compound  space group  method  result
MgBiBa2Se5  Cmc2_1  r²SCAN+rVV10  average net Bader charge per Ba atom 1.45 e; average net Bader charge per Bi atom 1.13 e; average net Bader charge per Mg atom 1.64 e; average net Bader charge per Se atom -1.13 e
Zn4Pt3PdCa2  P-4m2  DFT-r2SCAN  volume-normalized absorption cross section of a small nanosphere in water (400–700 nm) 21 μm²/μm³; volume-normalized absorption cross section of a small nanosphere in water (700–1350 nm) 4.7 μm²/μm³